DFT results

With DFT-r2SCAN, we obtain for Ta3Nb3Si2 (R32) a density of states within about 0.2 eV of the Fermi level of 1.087 states/eV per atom.
Calculations on Li2FeO3 (Cmc21) (+1% biaxial strain in the (100) plane) with DFT-PBEsol yield a net magnetic moment of 0.00 μB/atom.
Calculations on orthorhombic KNbWO₆ (Imma, no. 74) with MACE-MPA-0+D3(BJ) (machine-learned potential) yield a volume of 15.8 Å³/atom.
Calculations on trigonal ordered Hf₀.₅Ti₀.₅N (P3m1, no. 156) (+0.5% [11̄00] uniaxial strain) with DFT-PBEsol yield a volume of 10.4 Å³/atom.
With PBE+U, we obtain for orthorhombic Cs₂CuCrO₄ (Cmc2₁, no. 36) a lattice constant a of 6.098 Å, a lattice constant b of 12.72 Å and a lattice constant c of 8.295 Å.
Calculations on rhombohedral CaCN₂ (calcium cyanamide) (R3̄m, no. 166) (under +4.5% shear between [0001] and [11̄00]) with GLLB-SC yield a hole mass (harmonic mean over directions) of 1.373 m_e.
Calculations on rhombohedral SnSi₄C₃Ge₂ (R3m, no. 160) (3 GPa) with DFT-PBEsol yield a change in volume of -2.492 %.
Calculations on tetragonal Ba₂FeTaO₆ (barium iron tantalate) (P4/mmm, no. 123) (6 GPa) with MACE-MPA-0 (machine-learned potential) yield a volume of 13.4 Å³/atom.
With GFN1-xTB (tight binding), we obtain for W3MoS8 (Pmm2) (+1.6% biaxial strain in the (010) plane, other dimensions held) a hole mass (harmonic mean over directions) of 0.824 m_e, an energy relative to the unstrained cell of 6.122 meV/atom and a mean in-plane stress, positive in tension of 3.468 GPa.
Calculations on rhombohedral Cd₆SSe₅ (R3, no. 146) with DFT-r2SCAN yield a volume of 28.3 Å³/atom.
Calculations on tetragonal Sn₅C₃Ge₂ (I4̄m2, no. 119) (3 GPa) with DFT-r2SCAN yield a calculated band gap of 0.00 eV.
With DFT-PBE, we obtain for trigonal AlBN₂ (P3m1, no. 156) a volume of 8.4 Å³/atom.